First-principles data

formula; system; theory; remark; result
polar orthorhombic HfO2 (space group Pca2₁); coherent with the (001) plane of the polar phase at -3% biaxial strain, in its own most stable orientation; HSE06 on r2SCAN+rVV10 geometries; not checked against measurements; calculated band gap 6.04 eV
α-cristobalite SiO2(101) with 4.9 single silanols per nm²; "band of the antisymmetric Si-O stretch of O bonded to two Si (mixed with the rock of CH3 bonded to N; one mode per cell) at the reacting site after the step O-H* + SiMe2(NMe2)2 → O-SiMe(NMe2)2* + CH4, 1.6 nm² cell"; rev-vdW-DF2; the product may have lower forms; mean length of the stretching bonds 1.630 Å
CH3CHNCH3 adsorbed on IrAl(110) exposing both Al and Ir atoms; -; r2SCAN+rVV10//rev-vdW-DF2; the same calculation in rev-vdW-DF2 missed its lab check on binding energies; "harmonic free energy of adsorption at 10 Pa (200 °C) -0.22 eV; harmonic free energy of adsorption at 10 Pa (300 °C) 0.08 eV; harmonic free energy of adsorption at 10 Pa (400 °C) 0.37 eV"
cyclo[C(CH(CH3)2)CH2CH2C(CH3)CHCH] adsorbed on Ru(0001); -; rev-vdW-DF2; -; "zero-point energy change on adsorption -0.12 eV; net Bader charge on the adsorbate -0.29 e; work function change on adsorption (one adsorbate per 1.59 nm²) -1.05 eV; highest harmonic wavenumber of the adsorbate 3017 cm-1"